First-principles data

Calculations on the (100) surface of NbIr2Cu (I4/mmm) (5.9 Å film) with vdW-DF3-opt1 yield a work function of 4.9 eV.